DFT results

According to DFT-HSE06, Ge incorporated on the Si sublattice paired with H at an interstitial site (Ge(Si)–H(i)) in beta-trisilicon tetranitride (charge 0, spin 1/2, about Cs symmetry, nucleus: Si with 4 N at 1.71 to 1.74 Å, 2.91 Å from the atom with the most spin, mean of 2 alike) (remark: this charge is never the stable one; the isotropic part lacks core polarization) has a ²⁹Si A-tensor principal component of least magnitude of 3.87 MHz, a ²⁹Si principal hyperfine coupling constant (intermediate in magnitude) of 5.07 MHz and a largest-magnitude principal component of A(²⁹Si) of 5.48 MHz.
At the DFT-HSE06 level, As incorporated on the Si sublattice (AsSi) in α-quartz silicon dioxide in P3221 (charge 0, spin 1/2, about C2 symmetry, nucleus: Si with 4 O at 1.61 to 1.62 Å, 3.09 Å from the atom with the most spin, mean of 2 alike) (remark: this charge is never the stable one; the isotropic part lacks core polarization) shows a ²⁹Si A-tensor principal component of least magnitude of 1.26 MHz, a ²⁹Si principal hyperfine coupling constant (intermediate in magnitude) of 5.60 MHz and a largest-magnitude principal component of A(²⁹Si) of 6.09 MHz.
At the DFT-HSE06 level, Hf at an interstitial site (Hf(i)) in elemental silicon (charge +1, spin 3/2, about Td symmetry, nucleus: Si with 4 Si at 2.36 Å, 8.06 Å from the atom with the most spin, mean of 24 alike) (remark: the isotropic part lacks core polarization) shows a ²⁹Si A-tensor principal component of least magnitude of -2.27 MHz, a ²⁹Si principal hyperfine coupling constant (intermediate in magnitude) of -2.31 MHz and a largest-magnitude principal component of A(²⁹Si) of -2.50 MHz.
At the DFT-HSE06 level, H at an interstitial site paired with N at an interstitial site (H(i)–N(i)) in 4H-carborundum (4H polytype, charge +1, spin 1/2, about Cs symmetry, nucleus: Si with 1 N at 1.77 Å and 3 C at 1.82 to 1.88 Å, 1.77 Å from the atom with the most spin) (remark: the isotropic part lacks core polarization) shows a ²⁹Si A-tensor principal component of least magnitude of 13.3 MHz, a ²⁹Si principal hyperfine coupling constant (intermediate in magnitude) of 14.0 MHz and a largest-magnitude principal component of A(²⁹Si) of 14.3 MHz.